DFT results

| crystal | symmetry | case | functional | result |
|---|---|---|---|---|
| Fr2PtH2 | I4/mmm | (100) surface, 4.4 Å film | r²SCAN+SOC | electron affinity 0.96 eV |
| zircon-type ScAsO4 | I41/amd | Si substituting for As, 25% Si | r²SCAN | calculated largest eigenvalue gap in the neighborhood of the Fermi level 4.280 eV; calculated ε(lowest unoccupied) − ε(highest occupied) 0.000 eV |
| CoFe | P-6m2 | nickel at the iron position (Ni_{Fe}), 1 out of 18 | r²SCAN+rVV10 | DOS within ~0.4 eV of EF 0.964 states/eV per atom; electron spin polarization in an energy window around EF -73.17 %; total spin moment ms of the cell 78.22 μ_B; largest local magnetic moment (spin contribution) 2.811 μ_B |
| CuHg3Co4S8 | R-3m | - | r²SCAN | theoretical density 6.814 g/cm^3; average nearest-neighbour interatomic distance 2.278 Å; unit-cell edge length a 6.772 Å; lattice parameter c 21.31 Å; mean interatomic distance between mercury and its 2 nearest neighbouring atoms 2.476 Å; mean interatomic distance between copper and its 2 nearest neighbouring atoms 2.249 Å |